Simulation summary

HSE06 run on CsYLuF7 in Amm2, on the lattice of CsLuScF7 finished: calculated minimum direct band gap = 8.991 eV
HSE06+D3(BJ) run on InAlO3 in C2/m finished: wavenumber of the lowest-lying optical phonon at the Brillouin zone centre (negative if imaginary) = 106.1 cm⁻¹
r2SCAN run on Mg3Zn2S3Se2 in R3m finished: static dielectric constant ε0 = 7
PBEsol run on La2CdSi2 in Immm finished: bulk modulus = 68 GPa
GFN1-xTB (tight binding) run on fluorite-type cobalt disilicide in Fm-3m, +3% biaxial strain in the (110) plane, other dimensions held finished: strain energy = 26.21 meV per atom, direction-averaged in-plane stress σip (positive for tension) = 9.224 GPa
MACE-MPA-0 (machine-learned potential) run on Ru3Ni2Al5 in P4/mmm finished: G_VRH = 102.8 GPa, E_Hill = 259.6 GPa, C11 = 304.8 GPa, C12 = 121.5 GPa, C13 = 116.9 GPa, C33 = 315.0 GPa
PBEsol run on VNbW2C2 in Pm, on the lattice of TaNbW2C2 finished: λe-ph = 0.331, electron mean free path at 300 K = 7.881 nm
r2SCAN+D3(BJ)-ATM run on Mg2H2O3 in P-3m1 finished: mean atomic volume = 8 Å³ per atom
HSE06 run on LiGaSSe in I212121 finished: calculated band gap = 3.7 eV
PET-OMAD-S (machine-learned potential) run on SnSi5 in Imm2 finished: ΔEf = 0.1 eV atom⁻¹
rMS-RPBEl run on Ag3TaS3Se in R3m finished: directionally averaged hole effective mass (harmonic mean) = 0.768 m_e
SevenNet-0 (machine-learned potential) run on Ni3In2Te2 in R-3m finished: C44 = 26.57 GPa, VRH Poisson's ratio = 0.359, vL (polycrystal) = 3.071 km/s, transverse wave speed cT in a polycrystalline solid = 1.440 km/s, θD^el = 179.2 K
PBEsol run on HfAuAl in F-43m finished: G_VRH = 63.08 GPa, E_Hill = 163.6 GPa, C11 = 200.6 GPa, C12 = 101.3 GPa, C44 = 74.03 GPa
HISS run on Ti8Fe2ZnCd in I4/mmm, -0.75% uniaxial strain along [001] finished: mean atomic volume = 15 Å³ per atom
r2SCAN+rVV10 run on MgCdZnSe3 in R3m finished: effective mass of electrons = 0.15 m_e
LDA run on Cu2GeS2Te in Cm finished: mean atomic volume = 20 Å³ per atom
rVV10 run on ordered AlSb0.6As0.4 in Cm, +1.5% biaxial strain in the (001) plane finished: calculated minimum direct band gap = 1.109 eV
rVV10 run on rhombohedral bismuth(III) telluride in R-3m, -3% uniaxial strain along [11-20] (remark: without LO-TO splitting) finished: maximum zone-center phonon frequency (no LO-TO splitting) = 136 cm⁻¹ [measured: unstrained Bi2Te3 (R-3m): highest zone-centre phonon = 134 cm⁻¹ (single crystal, 298 K, A1g Raman mode, bulk, Raman spectroscopy)]
r2SCAN run on Y2SeSTe in Imm2 finished: max. Γ phonon freq. (computed cell) = 263.6 cm⁻¹, mixing enthalpy with respect to Immm Y2Se2Te and Immm Y2S2Te = 11.67 meV per atom
r2SCAN run on FePdNi4 in F-43m finished: bulk modulus = 196 GPa
PBE0 run on CsRb2KF4 in Imm2 finished: calculated band gap = 7.5 eV
LDA run on CsLaS2O8 in P-3m1 finished: ΔEf = -2.4 eV atom⁻¹
PBEsol run on Mg4AuSn in I422 finished: bulk modulus = 53 GPa
LAK run on ordered AlP0.2Sb0.8 in R3m finished: directionally averaged hole effective mass (harmonic mean) = 0.229 m_e
optB88-vdW run on ZrV5O3 in P31m finished: D(E) averaged from about 0.2 eV below to about 0.2 eV above EF = 0.844 states/eV per atom
HSE06 run on Be2Zn3Se3TeS in Cm finished: ΔEf = -0.8 eV atom⁻¹
HSE06 run on Zn2ScGa3O8 in R-3m (remark: without LO-TO splitting) finished: maximum zone-center phonon frequency (no LO-TO splitting) = 695 cm⁻¹
PBEsol run on B4P3Sb in Amm2, -0.75% uniaxial strain along [100] finished: strain energy = 0.754 meV per atom, uniaxial normal stress (compression negative) = -2.445 GPa
HSE06 run on PtSi2 in Fm-3m finished: mean atomic volume = 16 Å³ per atom
r2SCAN run on CsRbAg2Se2 in P4mm finished: ΔEf = -0.8 eV atom⁻¹
PET-OMat-S (machine-learned potential) run on CaAuInGa in C2/m, at 1.5 GPa (remark: without LO-TO splitting) finished: maximum zone-center phonon frequency (no LO-TO splitting) = 193 cm⁻¹
PET-OMAD-S (machine-learned potential) run on ordered Sn0.25Si0.75 in Cmcm, -3% biaxial strain in the (001) plane, other dimensions held finished: strain energy = 23.47 meV per atom, direction-averaged in-plane stress σip (positive for tension) = -5.751 GPa